DFT results

| Compound | Case | Method | Remark | Result |
|---|---|---|---|---|
| bare Ru(0001) slab | reaction Hf(MeCp)2Me2 → C14H19Hf* + H* (by C-H scission; Hf(MeCp)2Me2 = dimethylbis(methylcyclopentadienyl)hafnium) at a full inhibitor layer of aniline (bound by aniline → C6H6N* + ½ H2; 1.9 per nm²), less one molecule per cell,, 10 Pa gas pressure, 1.57 nm² cell | transition-state theory on optB88-vdW//r²SCAN+rVV10 | not checked against measurements; assumes that the H is carried off; with estimated vibrations | log10 of the net rate per site in s⁻¹, ignoring competing reactions (150 °C) 4.1; log10 of the net rate per site in s⁻¹, ignoring competing reactions (250 °C) 4.1; log10 of the net rate per site in s⁻¹, ignoring competing reactions (350 °C) 4.0 |
| TiN(100) (clean surface) | reaction Ru(chd)(CO)3 → C9H7O3Ru* + H* (by C-H scission, on the surface's metal atoms; Ru(chd)(CO)3 = tricarbonyl(1,3-cyclohexadiene)ruthenium) at a full inhibitor layer of aniline (bound by aniline → C6H6N* + ½ H2; 4.5 per nm²), less one molecule per cell,, 10 Pa gas pressure, 1.78 nm² cell | transition-state theory on r²SCAN+rVV10 | not checked against measurements; assumes that the H is carried off; from a constrained structure, not a true saddle; other bonds change too; with estimated vibrations | log10 of the net rate per site in s⁻¹, ignoring competing reactions (150 °C) -22.4; log10 of the net rate per site in s⁻¹, ignoring competing reactions (250 °C) -18.5; log10 of the net rate per site in s⁻¹, ignoring competing reactions (350 °C) -15.8 |
| bare noncrystalline HfO2 | reaction [C2H6N]* + Ru(tmm)(CO)3 → [C2H6N]Ru(tmm)(CO)2* + CO (Ru(tmm)(CO)3 = tricarbonyl(trimethylenemethane)ruthenium) at a full inhibitor layer of (dimethylamino)trimethylsilane (bound by SiMe3(NMe2) → SiC3H9* + C2H6N*; 0.8 per nm²), 10 Pa gas pressure, 1.19 nm² cell | transition-state theory on HSE06-D3(BJ)//r²SCAN+rVV10 | not checked against measurements; an unconfirmed saddle; one patch of a glass that a learned potential made; with estimated vibrations | log10 of the net rate per site in s⁻¹, ignoring competing reactions (150 °C) -16.0; log10 of the net rate per site in s⁻¹, ignoring competing reactions (250 °C) -13.1; log10 of the net rate per site in s⁻¹, ignoring competing reactions (350 °C) -11.1 |
| bare W(110) | reaction HfI4 → HfI3* + I* at a full inhibitor layer of butanethiol (bound by BuSH → C4H9S* + ½ H2; 6.1 per nm²), 1.48 nm² cell, gas at 10 Pa | transition-state theory on optB88-vdW//r²SCAN+rVV10 | not checked against measurements; from a constrained structure, not a true saddle; the final products' energy is unknown; the inhibitors move aside, over an unknown barrier; with estimated vibrations | log10 of the net rate per site in s⁻¹, ignoring competing reactions (150 °C) -55.0; log10 of the net rate per site in s⁻¹, ignoring competing reactions (250 °C) -44.8; log10 of the net rate per site in s⁻¹, ignoring competing reactions (350 °C) -37.9 |
| a-SiO2 (4.1 OH/nm²) | reaction Co(CO)3(NO) → Co(CO)2(NO)* + CO at a full inhibitor layer of (dimethylamino)trimethylsilane (bound by SiMe3(NMe2) + H* → SiC3H9* + C2H7N; 2.8 per nm²), less one molecule per cell,, 10 Pa gas pressure, 1.45 nm² cell | transition-state theory on optB88-vdW//r²SCAN+rVV10 | not checked against measurements; from a constrained structure, not a true saddle; one patch of a glass that a learned potential made; the slab has a lower form; with estimated vibrations | log10 of the net rate per site in s⁻¹, ignoring competing reactions (150 °C) -8.7; log10 of the net rate per site in s⁻¹, ignoring competing reactions (250 °C) -6.9; log10 of the net rate per site in s⁻¹, ignoring competing reactions (350 °C) -5.7 |
| bare Cu(110) slab | reaction MoO2Cl2 → MoO2Cl* + Cl* at a full inhibitor layer of aniline (bound by aniline → C6H6N* + ½ H2; 3.7 per nm²), 10 Pa gas pressure, 1.08 nm² cell | transition-state theory on rev-vdW-DF2//r²SCAN+rVV10 | not checked against measurements; an inhibitor lifts off the surface, over an unknown barrier; from a constrained structure, not a true saddle; includes a rearrangement of the surface; the inhibitors move aside, over an unknown barrier; the top may be a constrained point on the way into the layer; with estimated vibrations | log10 of the net rate per site in s⁻¹, ignoring competing reactions (250 °C) -11.2; log10 of the net rate per site in s⁻¹, ignoring competing reactions (400 °C) -8.8; log10 of the net rate per site in s⁻¹, ignoring competing reactions (550 °C) -7.3 |